Simulation summary

We ran r2SCAN meta-GGA on MnPd3Cu3 in P63/m, No. 176 and found that its density of states at the Fermi level is 0.28 per eV per atom.
When Cs2KGdI6 in Fm-3m is calculated with r²SCAN with spin–orbit coupling, the Gd orbital moment for magnetization along the a axis is 0.023 μB.
We ran r2SCAN meta-GGA on Pt2AlSn4 in R-3m, No. 166 and found that its absorption cross section per particle volume (C_abs/V) for a small sphere immersed in water, 400 to 700 nm is 11 μm²/μm³ and its absorption cross section per particle volume (C_abs/V) for a small sphere immersed in water, 700 to 1350 nm is 3.5 μm²/μm³.
When rock salt europium telluride in Fm-3m, No. 225 is calculated with r²SCAN+rVV10, the plasma frequency ω_p is 0.94 eV, the square root of the mean-square Fermi velocity is 2.56 ×10⁵ m/s, the ρλ is 164 ×10⁻¹⁶ Ω m² and the current spin polarization is 100 %.
We ran r2SCAN meta-GGA on Na4Ca2SiP4 in Cc, No. 9 and found that its E_hull is 0.0 meV atom⁻¹, its atomisation energy per atom is 3.27 eV per atom and its calculated density is 2.15 g/cc.
When AgIn17Ga11 in Cm, No. 8 is calculated with r2SCAN meta-GGA, the principal EFG component V_zz at the Ag site is 1.56 ×10²¹ V/m² and the η_Q(Ag) is 0.24.
When Y3Mg3PtSi2 in P-62m, No. 189 is calculated with r2SCAN meta-GGA, the optical dielectric constant (real part, 633 nm) is 0.36 and the imaginary part of the relative permittivity at 633 nm is 21.
We ran r2SCAN meta-GGA on Y4Ta2In3C3 in C2/c, No. 15 and found that its computed band gap is 0.00 eV.